First-principles data

## MnZnCr4O8 in I-4m2
PBE+U results
lattice parameter a: 6.046 Å
c: 8.502 Å

## NbReP in Pnma
DFT (PBE) results
formation energy: -0.55 eV/atom

## GaAlN2 in Pmc21, -2% uniaxial strain along [010]
DFT (PBEsol) results
volume: 10.8 Å^3/atom

## MgP2SnS6, isolated sheet, in-plane strain: +0.8%, biaxial
HSE06@PBE results
CBM depth below vacuum: 3.54 eV